First-principles data

formula	space group	case	method	remark	result
gas-phase reaction Sn(NMe2) → Sn + NMe2	-	-	ωB97M-V//PBE0-D3(BJ)	not checked against measurements; spin-orbit coupling is treated only roughly	bond dissociation enthalpy at 298 K 227.5 kJ mol⁻¹; ΔGr at 298 K and 1 bar 191 kJ mol⁻¹; ΔGr at 500 K and 1 bar 166 kJ mol⁻¹; ΔGr at 700 K and 1 bar 142 kJ mol⁻¹
InMe3 adsorbed on hydroxylated wurtzite ZnO(10-10), with 3.0 terminal OH, 3.0 bridging OH and 3.0 H2O per nm²	-	molecular adsorption, coverage 0.75 nm⁻²	RPBE-D3//r²SCAN+rVV10	not checked against measurements; a bond of the surface opens	binding energy to the surface (negative if bound) -0.92 eV
hexagonal lanthanum oxide	P-3m1	H interstitial defect, most stable configuration of each charge state	DFT-r2SCAN	not checked against measurements	(+1/-1) level relative to the valence band maximum 2.55 eV; ∂(ε(+1/-1) − E_VBM)/∂P -10 meV/GPa; pressure coefficient of the depth of the (+1/-1) charge transition level below the conduction band edge 12 meV/GPa
gas-phase reaction TaBr5 + H2O → TaBr4(OH) + HBr	-	-	ωB97M(2)//PBE0-D3(BJ)	not checked against measurements	ΔH(298 K) of reaction -1.3 kJ mol⁻¹
silicon carbide	F-43m	extrinsic Frank partial, Burgers vector b = 1/3⟨111⟩, dislocation line ∥ ⟨110⟩, stacking fault plane (111), most stable core found, periodic dipole array, core–core distance 15 Å	DFT-r2SCAN	the same calculation in HSE06 missed its lab check; the cell has little or no gap, so it may not be converged; bands overlap or are partly filled	highest occupied level relative to the bulk VBM, over both cores (bulk band gap 1.72 eV) 1.93 eV; lowest unoccupied level relative to the bulk VBM (over both cores, bulk band gap 1.72 eV) 1.92 eV
gaseous VO(OiPr)3	-	name: triisopropoxooxovanadium	ωB97M-V//ωB97X-D3(BJ)	-	O 2p contribution to the hole orbital after ionisation without geometry relaxation 78 %; C 2p contribution to the hole orbital after ionisation without geometry relaxation 17 %; RMS radius of the orbital vacated by vertical ionization 2.4 Å
gaseous Ti(OEt)4	-	name: tetraethoxotitanium	ωB97X-D3(BJ)	-	zero point energy (ZPE) 7.708 eV
m-hafnium oxide	-	Ru interstitial defect, overall spin moment 1 μB when the defect charge is +1, 0 μB when it is 0	HISS	such values missed their lab check	Franck–Condon shift dFC in charge state +1, from the geometry of charge state 0 0.95 eV; electron–phonon coupling strength (Huang–Rhys factor) in charge state +1, from the geometry of charge state 0 25; effective vibrational energy ħΩ of the charge +1 state along the +1/0 configuration coordinate 30 meV; Franck–Condon shift dFC in charge state 0, from the geometry of charge state +1 0.97 eV; electron–phonon coupling strength (Huang–Rhys factor) in charge state 0, from the geometry of charge state +1 26; effective vibrational energy ħΩ of the charge 0 state along the +1/0 configuration coordinate 31 meV